First-principles data

crystal & space group & case & method & remark & result \\
\hline
unsupported (100) nanosheet comprising 6 cationic layers of orthorhombic Pca21-ZrO2 & - & c-polar, 1×2 surface cell (51 Å²), clean faces, 1 Ta_Zr + 1 N_O, both at the second cation layer & LDA on r2SCAN+rVV10 geometries & not checked against measurements; the doped film is only metastable & Ta solution energy with monoclinic TaON as source and monoclinic ZrO2 as sink 0.520 eV per Ta; ΔE_vac(doped) − ΔE_vac(undoped) with ΔE_vac taken as dopant-side face minus far face -0.07 eV \\
aqueous conversion of [Ba(HO2)(H2O)8]⁺ (capped square antiprismatic, singlet, ligand bound by 1 OH, protonated at coordinated O) to [Ba(H2O2)(OH)(H2O)7]⁺ (capped square antiprismatic, singlet, ligand bound by 1 OH, protonated at O and coordinated O) & - & balanced by liquid water; ligand, in any protonation state: peroxide & PBE0-D3(BJ)/SMD//B3LYP-D4 with no outer waters & not checked against measurements & ΔG°(25 °C) -0.1 kJ/mol \\
TS1 for aqueous H2O2 oxidation of the Ga-P bond in the GaP cluster Ga(OH)2(H2O)-PH2 & - & 4 further explicit waters, etchant at 1 mol/L, multistep oxidation; at this point: Ga-O forms and 2 H transfers & B3LYP-D4/C-PCM & - & length of the Ga–P bond to the leaving group 2.334 Å; magnitude of the unstable-mode frequency 1024 1/cm; bond-forming Ga–O distance 2.232 Å; angle between the forming bond and the leaving-group bond 92 degrees \\
monoclinic ZrO2 & P21/c & C on O's site next to Mg on Zr's site, charge +1, spin 1/2, on the O site with 3 Zr at a mean 2.09 Å, about C1 symmetry, nucleus: Zr with 7 O at 2.05 to 2.30 Å, 3.0 Å from the atom with the most spin & HSE06 hybrid DFT & this charge is never the stable one & ⁹¹Zr nuclear quadrupole coupling constant (NQCC) -21.6 MHz; asymmetry of the EFG tensor 0.20; site spin magnetisation (Voronoi-cell integration) 0.022 electrons; s-orbital spin population in the atom's PAW sphere 0.006 electrons; PAW-sphere p spin population of the atom 0.002 electrons; d-projected spin magnetization within the atom's PAW sphere 0.017 electrons \\
hydrogen interstitial close to the amorphous Al2O3/amorphous Si3N4 interface & - & distance to interface 2 = 2.3 Å, in a-Si3N4, CN(N) = 1 at q = +1, CN(Al) = 1 and CN(Si) = 1 at q = -1, EF - E_VBM(a-Si3N4) = 0, μ referenced to H2 molecules & HISS & one site in one model; the H stays a proton, with its electrons on the stack's own atoms; not checked against measurements & defect formation energy E_f for q = 0 1.90 eV \\
interstitial O near the interface of amorphous Al2O3 on amorphous InGa3Zn2O8 & - & 5.4 Å into the amorphous Al2O3 from interface 1, bonded to 1 Al + 1 O at charge 0, bonded to 3 Al at charge -2 & HSE06 hybrid DFT & one site in one model & net spin magnetic moment in charge state 0 0.00 Bohr magnetons; d(O–O), shortest bond of the O atom, q = 0 1.454 Å; net atomic charge on the O atom from IAO population analysis, charge state 0 -0.46 e \\
Rh(PF3) on Al/Rh-terminated RhAl(110) with 7.9 preadsorbed P atoms/nm² & - & supercell area of 1.01 nm² & r2SCAN+rVV10//rev-vdW-DF2 & the same calculation in rev-vdW-DF2 missed its lab check on clean surfaces; the surface itself rearranges; the layer rearranges into a lower form than its reference; the search may have missed a lower arrangement of the layer & E_f (vs. Rh(s), HF(g), PH3(g), H2(g)) -2.80 eV; ΔE_ads relative to the clean surface (positive = weaker adsorption) -0.34 eV \\
zinc-doped germanium (Fd-3m) with a substitutional dopant concentration of 3.4×10²⁰ cm⁻³ (0.781 at.%) & - & periodic dopants in charge state q = 0, undoped lattice parameters from r2SCAN, w/o SOC, CB edge taken as Ec(L) & LAK on r2SCAN geometries & the same calculation in HSE06 missed its lab check & theoretical host band gap change from the same number of free holes alone (jellium countercharge, no dopant atoms) 0.003 eV; blue shift of the absorption edge of the undoped host at the same hole concentration in jellium 0.581 eV; m*_opt (undoped host + jellium, same hole concentration) 0.297 mₑ; unscreened plasma frequency ħω_p (undoped host, same hole density, compensating jellium) 1.78 eV \\
monoclinic HfO2 & P21/c & N on O's site next to Sr on Hf's site, charge -1, on the O site with 3 Hf at 2.04 to 2.14 Å, atom: Hf with 6 O at 1.96 to 2.40 Å and 1 N at 2.10 Å, 2.1 Å from the defect & r2SCAN ΔSCF & such values missed their lab check, which had only other elements; the frozen core may make Hf's shifts 10 to 20% too large & Hf 4f core-level binding energy shift from the defect-free crystal -0.63 eV; initial-state Hf 4f binding-energy shift with respect to the pristine crystal -0.58 eV; core-hole screening component of the hafnium 4f XPS chemical shift vs. the defect-free crystal -0.05 eV \\
HNMe2 adsorbed on AlN(0001), with OH on three in four of the top Al atoms and H2O on the rest & - & 1.00 intact molecules per nm² & HSE06-D3//r2SCAN+rVV10 & not checked against measurements; the slab has an unscreened polarization field; the surface is metastable, as it has a lower form; at best metastable, as a reacted form is lower in r2SCAN+rVV10 & adsorption energy (negative if bound) -0.64 eV \\
Al at the Σ5 symmetric tilt GB in bcc W with boundary plane (310) and tilt axis [001] & - & taking the place of tungsten atoms, 1.26 solute atoms per square nanometre & PBEsol + SOC + Landauer transport & the same calculation in r2SCAN missed its lab check on pure metals' clean boundaries; may not be converged & additional specific resistance due to the solute 0.2 fΩ m²; resistance-area product 1.44 fΩ m²; average reflection probability R 53.7 %; Landauer–Büttiker conductance per unit area 0.3732 ×10¹⁵ S/m² \\
tetragonal PbTiO3 & P4mm & Pt on Pb's site, with the pure elements as reservoirs & r2SCAN with HSE06 band edges & not checked against measurements & energy of defect formation with the Fermi level at the gap centre 2.87 eV; lowest-formation-energy charge state at midgap 0.00 e \\
H_i in amorphous InGaZnO4 with a low mass density of 5.24 g/cm³ & - & sample-averaged value & r2SCAN + transition-state theory & a learned potential made the glass; the activation energy is too high, to judge by measurements & trap-limited defect diffusivity at 100 °C as log10(D in cm²/s), EF at the CBM, trapping in charge state -1 -17.5; trap-limited defect diffusivity at 200 °C as log10(D in cm²/s), EF at the CBM, trapping in charge state -1 -14.2; trap-limited defect diffusivity at 300 °C as log10(D in cm²/s), EF at the CBM, trapping in charge state -1 -12.1; trap-limited defect diffusivity at 400 °C as log10(D in cm²/s), EF at the CBM, trapping in charge state -1 -10.7 \\
alpha-aluminum(III) oxide & R-3c & migration of the carbon interstitial, path: the lowest for long-range travel, charge +4 & HSE06 hybrid DFT & depends on the cell's size; not checked against measurements & migration energy 3.72 eV \\
short-circuited Mo(110)/HfO2(001)/Mo(110) capacitor with a polar Pca2_1 film & - & 8 cation planes thick, bcc Mo strained to fit the film, abrupt single-domain model, polarization counted from cubic fluorite, with 1/2 N added for each outermost cation at its top interface, at the bottom electrode & RPBE on r2SCAN+rVV10 geometries & the same calculation in r2SCAN+rVV10 missed its lab check; includes any change in the interface's bonding & electron barrier change ΔΦn upon polarization switching (away from the electrode minus toward it) -0.45 eV \\
beta-Ga2O3 & C2/m & Be on Ga's site next to Li on Ga's site, charge 0, spin 1/2, on the Ga site with 4 O at a mean 1.84 Å and the Ga site with 4 O at a mean 1.84 Å, about C1 symmetry, nucleus: O with 2 Ga at 1.87 to 1.96 Å and 1 Li at 1.93 Å, with the most spin & r2SCAN on HSE06 geometries & in a test radical the isotropic part was over 25% off the all-electron value & isotropic hyperfine parameter a for ¹⁷O -103 MHz; axial component of the ¹⁷O hyperfine tensor, (A∥ − A_iso)/2 -94.8 MHz \\